DFT results

Formula & Case & Functional & Remark & Axial ⁹¹Zr hyperfine coupling b (A∥ = a + 2b) [MHz] \\
\hline
monoclinic ZrO$_2$ & niobium-oxygen pair (Nb$_{Zr}$–O$_{i}$), charge 0, spin 1/2, about C1 symmetry, nucleus: Zr with 8 O at 2.05 to 2.38 Å, 2.19 Å from the atom with the most spin & DD-PBE0 on HSE06 geometries & this charge is never the stable one; the isotropic part lacks core polarization & 0.46 \\